Computed values

| formula | space group | system | functional | remark | result |
|---|---|---|---|---|---|
| Ru(0001), with a full layer of H in fcc hollows versus amorphous HfO2 with 6.7 OH per nm² | - | initial uptake of MoO2Cl2 after the inhibitor (dimethylamino)trimethylsilane (100 Pa; a full layer wherever it stays), precursor pressure of 10 Pa | transition-state theory on rev-vdW-DF2//r2SCAN+rVV10 (no better than guessing on published processes) | this method missed its lab check on sticking probabilities; first steps on ideal surfaces, not a film's selectivity; one patch of a glass that a learned potential made; the limits are for a further step that takes 1 s or no time; this approach missed its lab check on selectivity | lower limit of log10 of the uptake rate on H-covered Ru over that on HfO2 (250 °C) -12.0; upper limit of log10 of the uptake rate on H-covered Ru over that on HfO2 (250 °C) -6.3 |
| dissociation of FeCl2(CO)⁻ into FeCl(CO)⁻ and Cl in the gas phase | - | - | ωB97M-V//ωB97X-D3(BJ) | not checked against measurements; spin-contaminated | ΔE_diss(0 K) 4.57 eV |
| Ga2O3 in the amorphous phase | - | O atom (bonded to 3 Ga; 3.67 Å from the defect) at an O vacancy holding one H (charge +1; as H on metal; the missing O was bonded to 3 Ga; nearest metals Ga at 1.9 Å, Ga at 2.2 Å, Ga at 2.3 Å, Ga at 3.3 Å and Ga at 3.7 Å) | HSE06 on r2SCAN geometries | such values missed their lab check; a learned potential made the glass | ¹⁷O quadrupole coupling constant (C_Q) 5.77 MHz |
| clean tungsten (110) surface | - | reaction Mo(NMe2)4 → Mo(NMe2)3* + NMe2* (Mo(NMe2)4 = tetrakis(dimethylamido)molybdenum) at a full inhibitor layer of acetic acid (bound by AcOH → C2H3O2* + ½ H2; 7.4 per nm²), less one molecule per cell,, A = 1.48 nm², P = 10 Pa | transition-state theory on optB88-vdW//r2SCAN+rVV10 | not checked against measurements; from a constrained structure, not a true saddle; the inhibitors move aside, over an unknown barrier; with estimated vibrations | log10 of the forward rate constant from the adsorbed state (s⁻¹) at 250 °C -32.3 |
| stepped Ru(10-15) with one Ru atom at a depth of 2.3 Å replaced by Zn | - | - | rev-vdW-DF2 | this method missed its lab check on pure metals | substitution energy E_sub (Zn on the Ru site, elemental solid reference states) 0.27 eV; E_segr from a like site at 3.9 Å depth to this site (negative if exothermic) -0.16 eV |
| gaseous SiH3(CF3)⁺ | - | doublet, cation of: (trifluoromethyl)silane | ωB97X-D3(BJ) | the ion is at best metastable | Si–H distance (center to ligand) 1.469 Å; Si–C interatomic distance 2.385 Å; θ_C-Si-H 96 deg; angle H-Si-H 119 deg |
| SiH3Cl adsorbed on Si-terminated NiSi2(111) precovered with 2.6 dmap per nm² | - | 1.54 nm² cell, dmap: 1-dimethylamino-2-propoxide | rev-vdW-DF2 | this method missed its lab check on clean surfaces; an adsorbed state may be short-lived; the clean surface's cell may differ in width | ΔE_ads relative to the clean surface (positive = weaker adsorption) -0.22 eV |
| α-Al2O3 | - | O-site F, defects of charge +1 at 1×10²⁰ cm⁻³, no scattering by free electrons or holes, mean over crystal directions | HSE06 (partly with r2SCAN force constants) + T-matrix and Boltzmann transport | the same calculation in r2SCAN missed its lab check on dopants that give free carriers | lattice thermal conductivity at room temperature with defect scattering from the mass difference only 37.3 W/m-K |
| amorphous In-Ga mixed oxide with a molar In-to-Ga ratio of 2:1 | - | H atom (neighbours In at 1.82 Å (which has 6 O), In at 2.22 Å (5 O); nearest O at 2.64 and 2.72 Å) at an O vacancy holding one H (charge +1; as H on metal; the missing O was bonded to 2 In and 1 Ga; nearest metals In at 2.0 Å, In at 2.1 Å, Ga at 2.8 Å, In at 3.1 Å and Ga at 3.2 Å) | LAK on r2SCAN geometries | such values missed their lab check, which had only other elements; a learned potential made the glass; includes a lasting rearrangement of the glass | electric quadrupole coupling constant C_Q of the ²H nucleus 0.047 MHz; electric-field-gradient (EFG) asymmetry η 0.40 |
| gas-phase dissociative ionization e⁻ + MeCp → C5H4⁺ (SMILES [C]1C=CC=C1) + CH3 + 2 e⁻ | - | parent molecule: methylcyclopentadienyl radical | ωB97M-V//ωB97X-D3(BJ) | not checked against measurements | thermochemical threshold at 0 K 13.11 eV |
| pseudomorphic Zn/Rh(110) | - | 3 ML coverage | r2SCAN+rVV10 | the slab's magnetism may be an artefact | work function 4.08 eV; closest film–substrate contact to Rh, first film layer 2.57 Å; q_Bader per atom (first layer) 0.30 e; absolute Hirshfeld spin moment per atom of the top layer 0.00 Bohr magnetons |
| interstitial O in amorphous InGaZnO4 | - | charge 0, as a peroxide ion, with O bonded to In at 2.22 Å, and O bonded to Ga at 1.92 Å, Ga at 2.08 Å, In at 2.39 Å | r²SCAN | a learned potential made the glass | internuclear separation of the bonded O–O pair 1.468 Å; highest harmonic wavenumber of the defect with the host atoms frozen 919 cm^-1; average partial charge of that oxygen from Bader analysis -0.73 e |
| ferroelectric orthorhombic ZrO2 | - | Zr-site Li | DD-RSH-CAM | a further charge may be stable | highest stable defect charge state 1 e; lowest stable defect charge state -3 e |
| amorphous Si3N4 with 4.3 NH2 and 4.3 NH per nm² | - | reaction [C5H7O2]* + HfCl4 → Cl* + [C5H7O2]HfCl3 at a full inhibitor layer of acetylacetone (enol) (bound by Hacac + NH2* → C5H7O2* + NH3; 3.4 per nm²), 1.16 nm² cell | rev-vdW-DF2//r2SCAN+rVV10 | not checked against measurements; its edge-sharing tetrahedra may be unusually reactive; one patch of a glass that a learned potential made; the slab has a lower form | E_TS − E(separated reactants) 1.84 eV; energy barrier with respect to the adsorbed state 3.13 eV; ΔE_r for forming the adsorbed products from the non-interacting reactants -1.62 eV; reaction energy between isolated reactants and isolated products -0.50 eV |
| AlMe2(OiPr) adsorbed on bare AlN(10-10) | - | coverage 0.59 per nm², reacted: split into AlC4H10O (on Al and N) and CH3 (on Al), 1 Al-C bond opened | RPBE-D3//r2SCAN+rVV10 | not checked against measurements; counts from the monomer, though the vapour can be largely dimers; other products may be lower | adsorption energy of the reacted state relative to the gas-phase molecule (negative if exothermic) -4.17 eV |
| reaction CH3OH* → CH3* + OH* on Rh(111) precovered with 1.9 acac per nm² | - | 1.57 nm² cell, acac: acetylacetonate | r2SCAN+rVV10//rev-vdW-DF2 | the same calculation in rev-vdW-DF2 missed its lab check on clean surfaces' barriers; the slab's lower magnetic state isn't used | E_a from the adsorbed reactant 1.93 eV; reverse reaction barrier with respect to separately adsorbed products 2.06 eV; E_TS relative to the gas-phase reactant 0.79 eV |
| ClF3 on pristine TiN(111) with an outermost Ti layer | - | coverage 1.08 per nm², reacted: split into Cl (on Ti) and 3 × F (on Ti), 3 Cl-F bonds opened | r2SCAN+rVV10 | may include a change of the slab's magnetic state; the slab's magnetism is unchecked; the slab's magnetism is probably much exaggerated | summed Bader charge over the original adsorbate atoms -3.21 e; adsorption-induced work function change -0.19 eV; adsorbate spin magnetic moment from Hirshfeld partitioning (absolute value) 0.11 Bohr magnetons |
| gas-phase dissociative ionization e⁻ + SeHPh → SePh + H⁺ + 2 e⁻ | - | - | PBE0-D3(BJ)//ωB97X-D3(BJ) | not checked against measurements | thermochemical threshold at 0 K 16.59 eV |
| Hf3P2 | Pnma | r2SCAN structure, axes b < c < a | r2SCAN + Boltzmann transport with a constant relaxation time | this method missed its lab check on Hall coefficients for a constant mean free path | low-field Hall coefficient R_0 for H ∥ a at T = 295 K -11.2 ×10⁻¹⁰ m³/C; low-field Hall coefficient R_0 for H ∥ b at T = 295 K -31.8 ×10⁻¹⁰ m³/C; low-field ordinary Hall coeff. (295 K, B ∥ c, n-type negative) -0.084 ×10⁻¹⁰ m³/C; direction-averaged initial slope dρ_H/dB of the ordinary Hall resistivity at 295 K (negative if electron-like) -14.4 ×10⁻¹⁰ m³/C |
| Mo | Im-3m | free-standing 1.26 nm diameter [100] nanowire, 25 atoms per repeat, 300 K, current along the wire | r²SCAN | not checked against measurements | ballistic electrical conductance for a chemical potential shift of -0.2 eV 22.0 G₀; ballistic electrical conductance for a chemical potential shift of -0.1 eV 21.5 G₀; ballistic electrical conductance for a chemical potential shift of +0.1 eV 18.8 G₀; ballistic electrical conductance for a chemical potential shift of +0.2 eV 15.7 G₀ |
| wz-AlN with a cation-site Sc concentration of 16.7% | - | (0001) film, equibiaxial strain +3%, one SQS realization, cell contents Al40Sc8N48 | PBEsol | not checked against measurements | cell length a 3.283 Å; c lattice parameter 4.834 Å |
| Σ49 (853)[-111] symmetric tilt grain boundary in bcc Ta | - | - | PBEsol | not checked against measurements | separation energy 4.66 J m⁻² |
| amorphous InGaZnO_x (In/Ga/Zn molar ratio 1/3/2) | - | O atom (neighbours Ga at 1.85 Å (which has 3 O), Zn at 1.91 Å (5 O), Ga at 2.15 Å (5 O), In at 2.28 Å (6 O); 3.18 Å from the defect) at an O vacancy holding one H (charge 0; as H on metal; the missing O was bonded to 2 Ga and 1 Zn; nearest metals Ga at 1.8 Å, Ga at 1.9 Å, Zn at 2.6 Å, Ga at 3.5 Å and Zn at 3.6 Å) | r²SCAN | not checked against measurements; a learned potential made the glass; this form is never the stable one in HSE06 | ¹⁷O isotropic hfcc -48.2 MHz; ¹⁷O HFC tensor principal value of least magnitude -38.1 MHz; ¹⁷O hyperfine principal value (intermediate in magnitude) -38.3 MHz; ¹⁷O hyperfine coupling A_zz (largest-magnitude principal value) -68.3 MHz |
| an isolated pair of neutral Mg and Ca atoms | - | lowest electronic state found, head-on collision, by centre-of-mass energy | scalar-relativistic MP2 | not checked against measurements; less sure, as one determinant describes the pair poorly | internuclear separation at closest approach for E = 1 eV 2.859 Å; internuclear separation at closest approach for E = 3 eV 2.261 Å; internuclear separation at closest approach for E = 10 eV 1.652 Å |
| substitutional F at the Ti site 5.1 Å below the Si/Ti-terminated TiSi(210) surface | - | axes b < c < a, F relaxes off the site | r2SCAN+rVV10 on rescaled rev-vdW-DF2 geometries | the same calculation in rev-vdW-DF2 missed its lab check on pure metals | substitution energy of F for Ti (F referenced to gas-phase HF minus ½ H2, Ti to solid Ti) 4.13 eV |
| the aqueous oxidation of the Si-Si bond of SiH3-SiH3 (a cluster model of silicon) by peracetic acid with HF | - | 3 further explicit waters, etchant at 1 mol/L, its parts already together, one-step oxidation | LC-ωPBE-D3(BJ)/SMD//B3LYP-D4 | this method missed its lab check | Δ‡G at 25 °C (greatest increase from the reactants or any preceding local minimum) 135.1 kJ mol⁻¹; log₁₀(k_TST/s⁻¹) per bond (25 °C, [preassociated etchant] = 1 M) -10.9 |
| bare Si(001)-2×1 surface with one Ge atom occupying the closest equivalent top-layer position that has no bond to the site | - | reaction PH3(g) → PH2* + H* (dissociative adsorption) at the two atoms of one dimer (bare Si and bare Si), lateral cell area of 2.36 nm² | transition-state theory on rev-vdW-DF2//r2SCAN+rVV10 | r2SCAN+rVV10 missed its lab check on barriers; the adsorbed state is at another site | log10 of the rate constant in s⁻¹ from the adsorbed state at 400 °C 7.3; log10 of the rate constant in s⁻¹ from the adsorbed state at 600 °C 8.5; log10 of the rate constant in s⁻¹ from the adsorbed state at 800 °C 9.3; log10 of the rate constant in s⁻¹ from the adsorbed state at 1000 °C 9.8 |
| the reaction IrCl3* + Si(CH3)3* → IrCl2* + SiCl(CH3)3* on Ir(111) | - | - | harmonic transition-state theory on r2SCAN+rVV10//rev-vdW-DF2 | the same calculation in rev-vdW-DF2 missed its lab check on barriers | log10 k_fwd (s⁻¹ per site, unit coverages) at 200 °C -4.2; log10 k_fwd (s⁻¹ per site, unit coverages) at 300 °C -1.2; log10 k_fwd (s⁻¹ per site, unit coverages) at 400 °C 1.0 |
| electron-induced loss of a singly charged fluorine cation from gas-phase MoHF2 leaving neutral MoHF and 2 free electrons | - | - | B2GP-PLYP-D3(BJ)//ωB97X-D3(BJ) | not checked against measurements | thermochemical threshold at 0 K 22.73 eV |
| amorphous In-Zn oxide (In:Zn = 1:1) | - | O atom (bonded to 3 In and 1 Zn at 1.94 to 2.19 Å), defect-free, quenched sample 3 | LAK on r2SCAN geometries | such values missed their lab check; a learned potential made the glass | ¹⁷O quadrupole coupling constant (C_Q) 2.13 MHz |
| gaseous ZnEt2(OH2) | - | name: aquadiethylzinc | binary-encounter-Bethe (BEB) theory on Hartree-Fock orbitals with an ωB97M-V threshold | not checked against measurements | Maxwellian electron-impact ionization rate coefficient at T_e = 2 eV 5.4e-16 m³/s; Maxwellian electron-impact ionization rate coefficient at T_e = 3 eV 3.7e-15 m³/s; Maxwellian electron-impact ionization rate coefficient at T_e = 5 eV 2.2e-14 m³/s; Maxwellian electron-impact ionization rate coefficient at T_e = 10 eV 1.1e-13 m³/s |
| single yttrium adatom on suspended monolayer GaS without defects | - | - | rev-vdW-DF2 on r2SCAN+rVV10 geometries | the same calculation in r2SCAN+rVV10 missed its lab check; a lower state that displaces an atom of the sheet isn't counted | E_ads at the most favorable site, referenced to the isolated atom, positive for binding 2.82 eV |